Simulation summary

mBJ gives YIn2AlN4 [I-4] a calculated band gap of 2.2 eV. HSE06 gives Co6 Ge2 Si1 [P$\bar{6}$2m] a calculated band gap of 0.0 eV. PBE0 predicts that tantalum pentoxide (Ta$_2$O$_5$) [Pmmn] (at 10 GPa) has a calculated band gap of 4.4 eV. In experiments on Ta2O5 (phase not stated) at ambient pressure, the band gap is 3.9 eV. r2SCAN predicts that Mo6 Ta2 W1 [P$\bar{3}$1m] has a calculated band gap of 0.0 eV. r²SCAN0 predicts that ordered Sc$_{0.625}$In$_{0.375}$N [R$\bar{3}$m] has a calculated band gap of 3.2 eV. r2SCAN predicts that Mg6 S5 Te1 [Cm] has a calculated band gap of 3.3 eV. HSEsol gives ordered In$_{0.75}$Al$_{0.25}$P$_{0.75}$As$_{0.25}$ [Amm2] a calculated band gap of 1.7 eV. r²SCAN+SOC predicts that ordered ZrTe$_{0.5}$S$_{0.5}$ [Pmc2$_1$] has a calculated band gap of 0.0 eV. r2SCAN gives F6 In1 Ta1 [R$\bar{3}$] a calculated band gap of 4.1 eV. HSEsol gives B1 Ga1 P2 [Cm] a calculated band gap of 1.2 eV. evGW@r²SCAN predicts that Sb4Se4BrCl3 [P3m1] has a calculated band gap of 1.6 eV. AK13 gives Bi2SO6 [C2/c] a calculated band gap of 3.8 eV. WC predicts that SrCaRh2Ge2 [P4mm] has a calculated band gap of 0.0 eV. HSE06 gives Ag1 Au5 In2 [I4/mmm] (remark: doubtful: it relaxed to a cell whose proportions differ from the given one's by over 8%) a calculated band gap of 0.0 eV. HSE06 gives Ge1 In4 O8 Zn1 [R3m] a calculated band gap of 0.8 eV. LC-ωPBE predicts that Ag1 H1 S1 [Aem2] has a calculated band gap of 8.0 eV.